Calculated properties

compound	space group	system	method	electron work function [eV]
K2MgPb	Cmcm	(311) surface	r²SCAN	2.67
Mo3Mn	P4/mmm	(210) surface	r²SCAN	3.91
tetragonal Mo2O3(110) surface	P4/mbm, #127	-	r²SCAN	5.63
Ni3Pd11Sb2	Pmmn	(100) surface	r²SCAN	4.78
orthorhombic YPtIn(210) surface	Pnma, #62	-	r²SCAN	3.72
tetragonal Zr3V2CrAs3(116) surface	I4/mmm, #139	-	PBEsol	3.99
monoclinic Ta6C5(131) surface	C2/m, #12	-	r²SCAN	3.58
tetragonal TcMn2Os(311) surface	P4/mmm, #123	-	r²SCAN	4.22